Calculated properties

Compound, System, Functional, Remark, Result
the aqueous cleavage of the Si-O bond of SiF3-OSi(CH3)3 (a cluster model of a silylated oxide or low-k film) by water, "3 further explicit waters, in pure water, associative path", r2SCAN-D4/SMD//B3LYP-D4, "this method missed its lab check; no saddle was found, so a constrained structure stands in for it", "Gibbs energy of the first transition state relative to the separated reactants (Si-O forms, 25 °C) 29.0 kJ/mol"
oxidative reaction between the HO2⁻ ion and the Si–H bond of SiH(SiH3)F–H (a molecular model of silicon) in aqueous medium, "extra explicit H2O: 3, etchant: 1 mol/L, reaction type: multistep oxidation", ωB97M-V/SMD//B3LYP-D4, "this method missed its lab check; no saddle was found, so a constrained structure stands in for it", "Gibbs energy of the first transition state relative to the separated reactants (Si-O forms, 25 °C) 19.8 kJ/mol"
splitting of the silicon model compound Si(SiH3)F2-SiH3 at the Si-Si bond by the HF2⁻ anion in water, "2 added explicit waters, c(etchant) = 1 mol/L, along the associative path", ωB97M-V/SMD//B3LYP-D4, "this method missed its lab check; in ωB97M-V/SMD it lies below a neighboring minimum, so is no barrier from that side", "Gibbs energy of the first transition state relative to the separated reactants (Si-F forms, 25 °C) 14.2 kJ/mol; Gibbs energy of the third transition state relative to the separated reactants (Si-O forms and 3 H transfers, 25 °C) 47.0 kJ/mol"
cleavage of the Si–O bond by aqueous OH⁻ in the SiF3-OSiH3 cluster model of SiO2, "4 added explicit waters, c(etchant) = 1 mol/L, along the associative path", r2SCAN-D4/SMD//B3LYP-D4, "this method missed its lab check; no saddle was found, so a constrained structure stands in for it; in ωB97M-V/SMD it lies below a neighboring minimum, so is no barrier from that side", "Gibbs energy of the first transition state relative to the separated reactants (Si-O forms and H transfer, 25 °C) 26.3 kJ/mol"
aqueous cleavage of the Sn-O bond of Sn(CH3)(OH)2-OSn(OH)2CH3 (a cluster model of a tin-oxo resist) by two HF, "3 additional explicit water molecules, 1 M preassociated etchant, incoming ligand binds to the metal first", ωB97M-V/SMD//B3LYP-D4, "this method missed its lab check; includes the metal's uptake of water; the metal may hold too few waters; forms with a further bridge, which can be much lower, were left out", "Gibbs energy of the first transition state relative to the separated reactants (Sn-F forms and H transfer, 25 °C) -23.5 kJ/mol; Gibbs energy of the first intermediate relative to the separated reactants (with the bond whole and a new group other than water on the metal, 25 °C) -62.6 kJ/mol; Gibbs energy of the second transition state relative to the separated reactants (Sn-F forms and H transfer, 25 °C) -49.2 kJ/mol; Gibbs energy of the second intermediate relative to the separated reactants (with the bond whole and a new group other than water on the metal, 25 °C) -88.8 kJ/mol; Gibbs energy of the third transition state relative to the separated reactants (Sn-O breaks, 25 °C) -52.8 kJ/mol"
the aqueous oxidation of the Si-Si bond of Si(SiH3)(OH)2-SiH3 (a cluster model of silicon) by HO2⁻, "1 further explicit water, etchant at 1 mol/L, multistep oxidation", ωB97M-V/C-PCM//B3LYP-D4, "this method missed its lab check; no saddle was found, so a constrained structure stands in for it; with so few waters the separated reactants lie too high, so the etchant seems too reactive", "Gibbs energy of the first transition state relative to the separated reactants (Si-O forms, 25 °C) -1.6 kJ/mol"
the aqueous cleavage of the Si-O bond of Si(OSiH3)(OH)F-OSiH3 (a cluster model of SiO2) by HF2⁻ with NH4⁺, "3 further explicit waters, etchant at 1 mol/L, its parts already together, associative path", r2SCAN-D4/SMD//B3LYP-D4, "this method missed its lab check; in ωB97M-V/SMD it lies below a neighboring minimum, so is no barrier from that side", "Gibbs energy of the first transition state relative to the separated reactants (Si-F forms, 25 °C) 23.2 kJ/mol"
"the aqueous cleavage of the Ge-Ge bond of GeH-Ge at a corner of a ten-atom cage cut from germanium and capped with H, as on a (111) face (a cluster model of germanium) by F⁻", "3 further explicit waters, etchant at 1 mol/L, direct path with no adduct", ωB97M-V/SMD//B3LYP-D4, "this method missed its lab check; no saddle was found, so a constrained structure stands in for it", "Gibbs energy of the first transition state relative to the separated reactants (Ge-F forms and Ge-Ge breaks, 25 °C) 141.9 kJ/mol"
the aqueous cleavage of the Ge-Ge bond of GeH2(GeH3)-GeH3 (a cluster model of germanium) by F⁻, "1 further explicit water, etchant at 1 mol/L, direct path with no adduct", ωB97M-V/SMD//B3LYP-D4, "this method missed its lab check; no saddle was found, so a constrained structure stands in for it; in ωB97M-V/SMD it lies below a neighboring minimum, so is no barrier from that side; with so few waters the separated reactants lie too high, so the etchant seems too reactive", "Gibbs energy of the first transition state relative to the separated reactants (Ge-F forms and Ge-Ge breaks, 25 °C) 93.4 kJ/mol"
aqueous cleavage of the Si-O bond of SiH(CH3)2-OSiH3 (a cluster model of a silylated oxide or low-k film) by acid hydrolysis with H3O⁺, "3 added explicit waters, c(etchant) = 1 mol/L, along the associative path", DLPNO-CCSD(T)/CBS//B3LYP-D4 plus ωB97M-V/SMD solvation, "this method missed its lab check; in ωB97M-V/SMD it lies below a neighboring minimum, so is no barrier from that side; probably too high, as the hydronium must stay beside the bond", "Gibbs energy of the first transition state relative to the separated reactants (Si-O forms and 2 H transfers, 25 °C) 89.0 kJ/mol; Gibbs energy of the second transition state relative to the separated reactants (Si-O breaks, 25 °C) 72.8 kJ/mol"
NH3-aided aqueous reaction of water with the SiGe model cluster GeH(SiH3)(OH)-SiH3 that breaks the Ge–Si bond, "3 added explicit waters, c(etchant) = 1 mol/L, along the associative path", ωB97M-V/SMD//B3LYP-D4, "this method missed its lab check; in ωB97M-V/SMD it lies below a neighboring minimum, so is no barrier from that side", "Gibbs energy of the first transition state relative to the separated reactants (Ge-O forms and H transfer, 25 °C) 45.0 kJ/mol"
"aqueous cleavage of the Ge-Si bond of GeH-Si at a corner of a ten-atom cage cut from silicon and capped with H, as on a (111) face, with Si elsewhere (a cluster model of SiGe) by OH⁻", "direct mechanism with no adduct intermediate, 3 additional explicit waters, etchant concentration 1 mol/L", ωB97M-V/SMD//B3LYP-D4, this method missed its lab check, "Gibbs energy of the first transition state relative to the separated reactants (Ge-O forms and Ge-Si breaks, 25 °C) 112.3 kJ/mol"
cleavage of the Si–O bond by aqueous OH⁻ in the Si(OSiH3)F2-OSiH3 cluster model of SiO2, "with 1 more explicit water and 1 M etchant, adduct-forming associative path", ωB97M-V/C-PCM//B3LYP-D4, "this method missed its lab check; in ωB97M-V/SMD it lies below a neighboring minimum, so is no barrier from that side; with so few waters the separated reactants lie too high, so the etchant seems too reactive", "Gibbs energy of the first transition state relative to the separated reactants (Si-O forms and H transfer, 25 °C) 12.3 kJ/mol"
reaction of H3O⁺(aq) with the low-k SiOCH model cluster Si(CH3)F2-OSiH3 that hydrolyzes the Si–O bond, "3 added explicit waters, c(etchant) = 1 mol/L, along the associative path", LC-ωPBE-D3(BJ)/SMD//B3LYP-D4, "this method missed its lab check; in ωB97M-V/SMD it lies below a neighboring minimum, so is no barrier from that side; probably too high, as the hydronium must stay beside the bond", "Gibbs energy of the first transition state relative to the separated reactants (Si-O forms, 25 °C) 88.6 kJ/mol; Gibbs energy of the third transition state relative to the separated reactants (Si-O breaks and H transfer, 25 °C) 85.2 kJ/mol"
"Si-C scission of SiF3-CH2OH by HF2⁻ in water, modelling a low-k film before or after plasma exposure", "3 added explicit waters, c(etchant) = 1 mol/L, along the associative path", ωB97M-V/C-PCM//B3LYP-D4, "this method missed its lab check; no saddle was found, so a constrained structure stands in for it; in ωB97M-V/SMD it lies below a neighboring minimum, so is no barrier from that side", "Gibbs energy of the first transition state relative to the separated reactants (Si-F forms, 25 °C) 26.6 kJ/mol"
HF-induced Si–H bond rupture in SiH2(OH)-H in aqueous media, "3 added explicit waters, c(etchant) = 1 mol/L, along the associative path", ωB97M-V/C-PCM//B3LYP-D4, "this method missed its lab check; in ωB97M-V/SMD it lies below a neighboring minimum, so is no barrier from that side", "Gibbs energy of the first transition state relative to the separated reactants (Si-F forms and 2 H transfers, 25 °C) 60.1 kJ/mol"